First-principles data

Cs2InGaCl6 (Fm-3m) / r2SCAN+rVV10 / ρ 3.67 g/cm³ / crystal binding energy relative to isolated atoms 3.26 eV per atom
BeMgSiO₄ (I-4) / DFT (r2SCAN) / ρ 2.85 g/cm³ / formation energy with respect to competing phases 103 meV atom⁻¹ / crystal binding energy relative to isolated atoms 6.02 eV per atom
Ni₂SrGeP (P4/nmm) / DFT-PBEsol (remark: metallic, and in good metals electrons carry most of the heat) / Debye velocity vD 3.09 km s⁻¹ / highest acoustic velocity v_max over all propagation directions 5.46 km s⁻¹ / lowest elastic wave velocity along any direction 2.15 km s⁻¹ / acoustic impedance Z (polycrystal) 30.7 MRayl / amorphous limit of the lattice thermal conductivity at room temperature from the Cahill model 0.83 W/(m·K)
MnLiTe₂ (P312) / DFT (r2SCAN) / largest atomic magnetic moment 4.24 Bohr magnetons / μ_0M_s 0.49 T / Fermi-level spin polarization magnitude 93 % / energy of the lowest non-ferromagnetic order relative to the ferromagnetic state 57 meV per magnetic atom